Computed values

With r²SCAN, we obtain for LaMgIrO6 (P312, No. 149) a mean Bader charge (La) of 2.28 e, a mean Bader charge (Mg) of 1.76 e, a mean Bader charge (Ir) of 2.46 e and a mean Bader charge (O) of -1.08 e.